* α-cristobalite SiO2(101) surface with 4.9 single silanol groups per nm², C atom (in C6H20Hf2N3O3; bonded to 3 H and N; one of 6 alike) of the adsorbed product of the step Hf-O-H* + Hf(NMe2)4 → Hf-O-Hf(NMe2)3* + HNMe2 (earlier: HfCl4 binds at O-H and loses Cl as HCl, then H2O replaces the grafted group's Cl with OH, releasing HCl (three times)), adsorption density 0.61 nm⁻²: PBEsol ΔSCF on r2SCAN+rVV10 geometries (remark: not checked against measurements; the product may have lower forms) C 1s binding-energy shift relative to gas-phase Hf(NMe2)4 (C bonded to 3 H and N), averaged over 8 atoms of this kind -0.20 eV